First-principles data

Boltzmann equation in r²SCAN+U, with Mg's mass set to 58.7 gives rhombohedral Ni4MgO8 [R-3m] (temperature: 300, mass of: Mg, mass: 58.7) (remark: without scattering by spins) a lattice thermal conductivity along b at 300 K by the Boltzmann equation in r2SCAN+U, with one element's mass changed of 34.58 W/(m K) and a lattice thermal conductivity along c at 300 K by the Boltzmann equation in r2SCAN+U, with one element's mass changed of 11.70 W/(m K).
HSE06 predicts that Zr3SiO8 [I-42m] has a calculated least direct gap of 5.89 eV and a calculated band gap with spin-orbit coupling of 5.66 eV.